Computed values

Task: estimate the DFT-PBE result for ordered Ga0.5Al0.5N (space group R3m, No. 160).
Answer: theoretical electronic band gap 2.81 eV